First-principles data

* AuCd2AlTe4 in I-42m, on the lattice of AgCd2AlTe4: DFT-HSE06 calculated band gap 1.19 eV
* tetragonal CdK₂H₄ in I4/mmm, No. 139, using the K₂MgH₄ cell parameters: HSE06@PBE calculated smallest direct gap 3.909 eV
* triclinic Ni₂UP₂O₁₀ in P1̄, No. 2: DFT-PBEsol shear modulus (Hill average) 40.85 GPa, Young's modulus (Hill average) 107.9 GPa, largest spin moment on one atom 1.544 μB, Poisson's ratio (Hill average) 0.321, longitudinal speed of sound in a polycrystal 5.439 km/s, transverse speed of sound in a polycrystal 2.792 km/s
* U3ReO12 in Im-3m, +2.25% biaxial strain in the (110) plane: DFT-PBEsol (remark: doubtful) longest distance from Re to its first shell of neighbours 1.941 Å
* tetragonal Ni₂IrWGe₂ in P4mm, No. 99: optPBE-vdW density of states within about 0.2 eV of the Fermi level 0.735 states/eV per atom
* TiIr7 in Fm-3m: WC density of states within about 0.2 eV of the Fermi level 0.752 states/eV per atom
* rhombohedral In₃Cu₈Ag in R3m, No. 160: PET-OMat-S (machine-learned potential) elastic constant C44 36.92 GPa, Poisson's ratio (Hill average) 0.330, longitudinal speed of sound in a polycrystal 4.188 km/s, transverse speed of sound in a polycrystal 2.112 km/s, elastic Debye temperature 286.9 K
* rhombohedral TlScK₂Cl₆ in R3, No. 146, R3 ordering, 20% unlike pairs: DFT-PBEsol energy relative to the R3 order with 100% unlike pairs -0.457 meV/atom
* rhombohedral AlZnPSe in R3m, No. 160: DFT-r2SCAN elastic Debye temperature 385.8 K
* Zr3Pt2Si4 in C2/m, +0.75% biaxial strain in the (010) plane: TASK density of states within about 0.2 eV of the Fermi level 0.253 states/eV per atom
* trigonal PtCoIr₂Si₂ in P3m1, No. 156: rev-vdW-DF2 net moment 0.15 μB per atom
* rhombohedral VNiLa₂O₆ in R3̄, No. 148: MVS net moment 0.10 μB per atom
* rhombohedral AlCu₂Eu in R3̄m, No. 166: DFT-HSE06 longitudinal speed of sound in a polycrystal 3.722 km/s, transverse speed of sound in a polycrystal 2.001 km/s, elastic Debye temperature 240.5 K
* rhombohedral Sr₃BaO₃ in R3m, No. 160: DFT-PBEsol volume 27.0 Å³ per atom
* trigonal CdLiLaAs₂ in P3m1, No. 156: rSCAN calculated smallest direct gap 1.339 eV
* Pt5ZnP in P4/mmm, at 2.5 GPa: DFT-r2SCAN calculated band gap 0.00 eV
* CrMo3C2N2 in P-6m2: revTPSS calculated band gap 0.00 eV
* C5H11NO5 in Cc, at 2 GPa: r2SCAN+D3(BJ)-ATM calculated smallest direct gap 5.490 eV
* rhombohedral InAg₂CuLa₄ in R3̄m, No. 166: SOGGA density of states within about 0.2 eV of the Fermi level 1.002 states/eV per atom
* cubic TiPbBa₂O₆ in Fm3̄m, No. 225, +1% biaxial strain parallel to (001): DFT-PBEsol calculated smallest direct gap 1.529 eV
* cubic RhMnTe in F4̄3m, No. 216: DFT-r2SCAN energy of formation -0.47 eV per atom
* rhombohedral Ni₂PtGe₄ in R3̄m, No. 166, -2.4% biaxial strain parallel to (0001): optPBE-vdW density of states within about 0.2 eV of the Fermi level 0.395 states/eV per atom, energy relative to the unstrained cell 13.80 meV/atom, mean in-plane stress, positive in tension -5.745 GPa
* trigonal Mo₄V₅ in P3̄m1, No. 164: DFT-HSE06 calculated band gap 0.00 eV
* cubic NiKCl₃ in Pm3̄m, No. 221: DFT-HSE06 (remark: not the ground state; doubtful) lowest optical phonon at the zone centre (negative if imaginary) 93.64 cm⁻¹
* tetragonal CdZnAg₂Pd₄ in P4/mmm, No. 123: optB86b-vdW volume 15.8 Å³ per atom
* triclinic Cd₂As₂O₇ in P1̄, No. 2: DFT-PBEsol lowest optical phonon at the zone centre (negative if imaginary) 33.96 cm⁻¹, onset of strong absorption (10 per μm) 3.636 eV, reflectance at 589 nm 13.33 %, refractive index at 589 nm 2.148, extinction coefficient at 589 nm 0.062, refractive index at 193 nm 1.893
* orthorhombic Sc₅SeS₄ in Immm, No. 71, uniaxially strained by -0.5% along [100]: DFT-r2SCAN volume 18.2 Å³ per atom
* B19 IrW, shear strain of +3.38% between the [001] and [100] directions: CHGNet 0.3.0 (machine-learned potential) energy relative to the unstrained cell 1.902 meV/atom, shear stress 1.078 GPa
* orthorhombic TaHf₂VSi₄ in Pmmm, No. 47: WC density of states within about 0.2 eV of the Fermi level 0.523 states/eV per atom
* Pb2Cd2SSe3 in Cm: DFT-PBEsol energy of formation -0.51 eV per atom
* tetragonal Mn₅C₃ in I4/mcm, No. 140, using the Mn₅B₃ cell parameters: DFT-r2SCAN (remark: doubtful: a control may not isolate what it is meant to, or may not be quite as described) net moment 1.41 μB per atom
* Zr6Zn7 in R-3m: DFT-PBEsol volume 17.2 Å³ per atom